{"formula": "C₂₈H₃₂ZnO₉", "sg": "C2, #5", "xc": "HSE06+D3", "volume [Å³/atom]": 9.0}
{"formula": "PbH₄O₂Br₂", "sg": "C2/m, #12", "xc": "GGA-PBEsol", "volume [Å³/atom]": 20.5}
{"formula": "CrCoLi₂O₄", "sg": "C2/m, #12", "xc": "PET-OMat-S (machine-learned potential)", "volume [Å³/atom]": 8.7}
{"formula": "NbAlMg₂O₆", "sg": "Fm-3m, #225", "xc": "BEEF-vdW", "volume [Å³/atom]": 11.1}
{"formula": "Fe₃WTi₂", "sg": "P4/mmm, #123", "xc": "GGA-PBEsol", "volume [Å³/atom]": 12.6}
{"formula": "LiTiPtGa", "sg": "F-43m", "xc": "WC", "volume [Å³/atom]": 14.0}
{"formula": "AgCdAlTe3", "sg": "Cm", "case": "+1.6% biaxial strain in the (001) plane", "xc": "r²SCAN", "volume [Å³/atom]": 32.7}
{"formula": "IrLi₂AgH₆", "sg": "P-3m1, #164", "case": "under biaxial strain of +1% in the (0001) plane", "xc": "AM05", "volume [Å³/atom]": 10.7}
{"formula": "MoW₂Ta₃", "sg": "Cmmm, #65", "case": "under biaxial strain of -1% in the (100) plane", "xc": "r²SCAN", "volume [Å³/atom]": 16.7}
{"formula": "Al₂W₃Mo₂Ta", "sg": "C2, #5", "xc": "PET-OMat-S (machine-learned potential)", "volume [Å³/atom]": 15.9}
{"formula": "Pt₃Ta₄", "sg": "P6/mmm, #191", "xc": "GGA-PBEsol", "volume [Å³/atom]": 16.5}
{"formula": "Ga8As3Sb5", "sg": "P3m1", "xc": "GGA-PBEsol", "volume [Å³/atom]": 26.4}